| Formula | Symmetry | Case | Method | Remark | Electron affinity χ [eV] |
|---|---|---|---|---|---|
| BaMgO2 | Pnma | (010) surface, 8.7 Å film | PBEsol | - | 1.53 |
| tetragonal bismuth(III) oxybromide | - | two-dimensional structure, 3 layers thick | r2SCAN+rVV10 | - | 4.80 |
| Ga5N2P3 (1 0 0) | Imm2, #44 | 7.1-Å-thick slab | PBEsol | - | 4.01 |
| Si2Te | - | two-dimensional structure | TASK | - | 3.92 |
| Zn3Hg2Se4Te (0 1 0) | R3m, #160 | 8.4-Å-thick slab | HSE06 | - | 4.14 |
| dirubidium chromium tetrachloride (Rb2CrCl4) | I4/mmm, #139 | (1 0 0) face, 9.9-Å-thick slab | HSE06 | doubtful | 2.92 |
| BaPb2C2O6F2 | R-3m | sheet, 3 layers | BEEF-vdW | - | 1.88 |
| AcNaPo2 (10-10) | R-3m, #166 | 8.3-Å-thick slab | PBEsol | - | 3.26 |
| ZnNaCsS2 | - | (001)-oriented slab, approximately 8 Å thick, indexed in the ordered unit cell, with Te on the outermost S sites | HSE06 | - | 2.57 |
| CoI3 | C2/m | sheet, 1 layer | r2SCAN+rVV10 | - | 4.60 |
| NiTi3S6 (11-20) | R-3, #148 | 5.8-Å-thick slab | r2SCAN | - | 5.13 |
| Ca5MgS6 | C2/m | (010) surface, 5.9 Å film | HSE06 | - | 2.03 |